Simulation summary

With r2SCAN, we obtain for tetragonal AuZnIn<sub>4</sub> (P4/mmm) a nearest-neighbour bond length d(Zn–In) of 2.83 Å and a nearest-neighbour bond length d(Au–In) of 2.85 Å.
With r2SCAN, we obtain for orthorhombic ZrTi<sub>3</sub> (Pmmn) a NN Ti–Ti separation of 2.91 Å and a nearest-neighbour bond length d(Zr–Ti) of 2.99 Å.
With r2SCAN, we obtain for cubic Y<sub>2</sub>GaAl (Fm-3m) a nearest-neighbour bond length d(Y–Al) of 3.11 Å and a nearest-neighbour bond length d(Y–Ga) of 3.11 Å.
With r²SCAN+U+rVV10, we obtain for orthorhombic TlMn<sub>2</sub>Cl<sub>5</sub> (Cmcm) a nearest-neighbour bond length d(Mn–Cl) of 2.47 Å and a nearest-neighbour bond length d(Tl–Cl) of 3.14 Å.